DFT results

Calculations on Mg6SSe2Te3 (Pm) ((100) plane strained biaxially by +2.4%) with DFT (LDA) yield a theoretical E_gap of 2.02 eV.

With hybrid DFT (HSE06), we obtain for Zn2SnSe4 (P-42m) a theoretical E_gap of 1.45 eV.